DFT results

crystal; space group; theory; lowest optical phonon at the zone centre (negative if imaginary) [cm⁻¹]; mean lattice thermal conductivity at 300 K [W/(m K)]; lattice thermal conductivity across the c axis at 300 K [W/(m K)]; lattice thermal conductivity along the c axis at 300 K [W/(m K)]; mean lattice thermal conductivity at 300 K with a single isotope of each element [W/(m K)]
Cd2HgSe2Te; No. 156; DFT-r2SCAN; 20.93; 1.378; 1.486; 1.164; 1.386